| formula | space group | case | theory | result |
|---|---|---|---|---|
| CrOF | Pmn2₁ | - | r2SCAN+U | volume 10.5 Å³/atom |
| VMo₂O₅ | P1̄ | - | r2SCAN+U | formation enthalpy -2.08 eV atom⁻¹ |
| Nd2Pd3Sb4 | P4/nmm | - | r2SCAN+rVV10 | volume 23.2 Å³/atom |
| Re₃FeRu₂B₆ | P6̄m2 | - | r2SCAN | compression modulus 298 GPa |
| Zr2W3B3 | C2/m | - | r2SCAN | density 12.04 g/cm3; formation energy ΔE_cp relative to the most competing phases 101 meV atom⁻¹; cohesive energy (E_coh) 7.25 eV atom⁻¹; electronic DOS g(E_F) 0.26 per eV per atom |
| ordered Hf₀.₅Zr₀.₅Mn₂ | R3m | double counting: fixed, bands: r2scan, kelvin: 600 | r2SCAN+DMFT at 600 K with a fixed double counting | magnetic-ion share of the DMFT DOS at the gap edge where that share is smaller (0 if gapless or if a wide band sets the gap) 0.00 % |
| Cs₃AuO(101̄0) surface | P6₃/mmc | - | r2SCAN | ionization energy 2.99 eV |
| MgZnTc₂O₆ | R3 | - | HSE06 | calculated band gap 2.76 eV |
| Cs₂Ag₂PaTe₄(010) surface | C222 | - | r2SCAN+rVV10 | specific surface energy 0.30 J m-2 |
| Ti5Os7Sb3 | R3m | - | r2SCAN | formation enthalpy -0.33 eV atom⁻¹ |
| VPdGe | Pnma | double counting: fixed, bands: r2scan, kelvin: 600 | r2SCAN+DMFT at 600 K with a fixed double counting, paramagnetic | DMFT bandgap E_g in the PM phase 0.0 eV; largest PM-state long-lived site magnetic moment along one axis calculated with DMFT 1.17 μ_B; largest single-axis instantaneous local moment from dynamical mean-field theory 2.24 μ_B |
| LiFe₂O₃ | Pnna | - | r2SCAN+U | calculated band gap 1.50 eV |